DFT results

rock-salt LuN by r²SCAN => magnetic moment 0.00 μB/atom
Au1 Bi1 Pb3 S5 [Cm, No. 8] by rev-vdW-DF2 => magnetic moment 0.00 μB/atom
Co2 Sb2 Ti1 V1 [I-42d, No. 122] by r²SCAN => magnetic moment 0.17 μB/atom
Al2 Ba3 O8 Th1 [P21, No. 4] by r²SCAN => magnetic moment 0.00 μB/atom
Au4Be3 [Im-3m] by GGA-PBEsol => magnetic moment 0.00 μB/atom
Ag6 Ge1 O8 S1 [I41/amd, No. 141] by r²SCAN => magnetic moment 0.00 μB/atom
Ge1 Hg1 K1 Rb1 [Ama2, No. 40] by r2SCAN+rVV10 => magnetic moment 0.00 μB/atom
Bi2 Co1 Mn1 O6 [R3, No. 146] by r2SCAN+U => magnetic moment 0.60 μB/atom
Li4 O5 U1 [I4/m, No. 87] by r²SCAN => magnetic moment 0.00 μB/atom
As4 Ca1 Ga2 Si2 [R-3m, No. 166] by r2SCAN+rVV10 => magnetic moment 0.00 μB/atom
Ba2 Ce1 Mn1 O6 [Fm-3m, No. 225] by r²SCAN => magnetic moment 0.00 μB/atom
F6 N1 O1 P1 [R3m, No. 160] by r2SCAN+rVV10 => magnetic moment 0.00 μB/atom
Ca1 Sn4 Te5 [Imm2, No. 44] by r2SCAN+rVV10 => magnetic moment 0.00 μB/atom
Li2S [P63/mmc] by r2SCAN+D4 => magnetic moment 0.00 μB/atom
As2 Ca1 Ge1 [I-42d, No. 122] by r²SCAN => magnetic moment 0.00 μB/atom
N2 Os1 Tc3 [P3m1, No. 156] by r²SCAN => magnetic moment 0.00 μB/atom
Ba1 Bi4 K1 O12 Sr2 [P1, No. 1] by r²SCAN => magnetic moment 0.00 μB/atom
Mo2 O8 Si1 [C2, No. 5] by vdW-DF3-opt2 => magnetic moment 0.00 μB/atom
Sb2 Se2 Te1 [R-3m, No. 166] by HSE06+D3 => magnetic moment 0.00 μB/atom
Cs1 Hf2 O12 V3 [R-3c, No. 167] by r2SCAN+U => magnetic moment 0.00 μB/atom
Cu1 Na1 O2 [P21/c, No. 14] by r2SCAN+U => magnetic moment 0.00 μB/atom
O2 Ti1 [C2/m, No. 12] by B3LYP => magnetic moment 0.00 μB/atom
K2Zn3Sn2Sb6 [I-43m] by r²SCAN => magnetic moment 0.00 μB/atom
Ca2 O8 Zr3 [C2/m, No. 12] by r2SCAN0 => magnetic moment 0.00 μB/atom